Simulation summary

Q: What does LDA (SIESTA, on a learned potential's structure, single-ζ) give for a Σ3(112) grain boundary in Ir with P in hole 1?
A: The specific grain boundary resistance is 0.607 fΩ m².

Q: What does r2SCAN (CP2K, on a learned potential's structure, mesh ang: 28, transmission mesh ang: 130) give for the Ru (11-24) GB with V_Ru (tight site)?
A: The specific grain boundary resistance is 0.765 fΩ m².